Simulation summary

Ti₂WB₆ [R3m] by r2SCAN => ΔHf -0.77 eV per atom
Lu2Cu5Zn2S8 [Pm] by PBEsol => ΔHf -0.89 eV per atom